Task: estimate the HSE06+D3 result for N3TaZn2 [Cmc21].
Answer: ΔHf -0.58 eV per atom

Q: What does r2SCAN+rVV10 give for Mg2OSc6 [Fm-3m]?
A: The ΔHf is -0.70 eV per atom.